Simulation summary

At the r2SCAN level, orthorhombic BaGeNi$_2$ (No. 59) shows a net magnetic moment of 0.00 μB/atom.

At the r2SCAN level, Ga2O3 (C2) shows a net magnetic moment of 0.00 μB/atom.

At the r2SCAN+rVV10 level, tetragonal BiGaTe$_4$Tl$_2$ (No. 121) shows a net magnetic moment of 0.00 μB/atom.

According to r2SCAN, tetragonal Ca$_2$O$_4$Ti (No. 138) has a net magnetic moment of 0.00 μB/atom.

At the r2SCAN level, tetragonal AlN$_5$Ti$_4$ (No. 139) shows a net magnetic moment of 0.00 μB/atom.

According to optB86b-vdW, orthorhombic stannous iodide (SnI$_2$) (No. 36) has a net magnetic moment of 0.00 μB/atom.

According to r2SCAN, cubic PtSiSr (No. 216) has a net magnetic moment of 0.00 μB/atom.

According to PBE, hexagonal LiMgRh$_3$Zn (No. 174) has a net magnetic moment of 0.00 μB/atom.